Task: estimate the HSE06 ΔSCF on r2SCAN+rVV10 geometries result for a Hf atom (in C9H24HfN3O3; bonded to 3 N, and to 2 O of the surface) of the adsorbed product of the step O-Hf(NEtMe)3* + O3 → O-Hf(NEtMe)2(NMeCHMe-OOOH)* (earlier: Hf(NEtMe)4 binds at O-H and loses NEtMe as HNEtMe) on hydroxylated monoclinic HfO2(-111), with 2.3 terminal OH and 2.3 bridging OH per nm² (coverage 0.76 per nm²) (remark: its lab check passed, but had no case like this; the product may have lower forms; less sure for a transition metal in a compound).
Answer: core-level Hf 4f7/2 binding-energy shift (relative to the substrate's own line) -0.49 eV

Task: estimate the optB88-vdW//rev-vdW-DF2 result for *SiCl$_3$CH$_3$ → *CH$_3$ + *SiCl$_3$ on the Si-terminated (111) facet of NiSi$_2$ (remark: not checked against measurements).
Answer: reaction energy (each species adsorbed separately) -0.77 eV

Task: estimate the RPBE//rev-vdW-DF2 result for the reaction SiBr3I* → SiBr3* + I* on Si-terminated Mo3Si(110) (remark: DFT didn't follow the whole path; the reactant is unbound in this method, so this means little).
Answer: activation barrier from the adsorbed reactant 0.08 eV

Task: estimate the harmonic transition-state theory on optB88-vdW//rev-vdW-DF2 result for the reaction Ru(PhEt)(chd)* → Ru(cyclo[C(CH2CH2)CHCHCHCHCH])(chd)* + H* on Ru(10-15) (PhEt: ethylbenzene, chd: 1,3-cyclohexadiene) (remark: the same calculation in rev-vdW-DF2 missed its lab check on barriers; a bond is so stretched that an adsorbate may be little more than its pieces).
Answer: log10 of the forward rate constant in s⁻¹ (200 °C) 7.2, log10 of the forward rate constant in s⁻¹ (300 °C) 8.1, log10 of the forward rate constant in s⁻¹ (400 °C) 8.7 and log10 of the backward rate constant in s⁻¹ (300 °C, per site at unit coverages) 7.7

Task: estimate the PBEsol on rescaled r2SCAN geometries result for cleavage through a sheet of interstitial H in the (111) plane of Al in Fm-3m (7.26 H per nm² or 1 per 2 primitive cells of the plane, neutral cell, cut between atomic planes 2.30 Å apart) (remark: not checked against measurements).
Answer: relaxed work of separation (both faces together) 1.365 J/m²

Q: What does LAK on r2SCAN geometries give for an O atom (bonded to 2 In and 1 Zn at 1.80 to 2.14 Å) in amorphous oxide with a metal composition of In:Ga:Zn = 4:2:3 (melt-quench model no. 1, without defects) (remark: such values missed their lab check; a learned potential made the glass)?
A: The quadrupole coupling C_Q of ¹⁷O is 5.22 MHz.

Task: estimate the PBEsol result for tetragonal ZrO$_2$:Sc,Ta (P42/nmc, 12.5% Sc and 12.5% Ta relative to all cations) (0 GPa, Zr$_{24}$Sc$_4$Ta$_4$O$_{64}$ quasirandom supercell, single configuration) (remark: the same calculation in r2SCAN+rVV10 missed its lab check).
Answer: energy relative to the polar Pca21 phase 34.9 meV per formula unit

Q: What does RPBE//r2SCAN+rVV10 give for the reaction Si-H* + AlMe3 → Si-AlMe2* + CH4 (ligand exchange on a hydrogen-ended surface) on silicon (100)-(2×1) surface, dimer dangling bonds each saturated by one H (A = 1.18 nm² per surface cell) (remark: not checked against measurements)?
A: The adsorption energy before reaction (negative if bound) is 0.22 eV, the reaction energy (from the separated reactants to the separated products) is -0.44 eV, the reaction energy (from the separated reactants to the adsorbed products, before desorption) is -0.22 eV and the desorption energy of the gaseous product is -0.22 eV.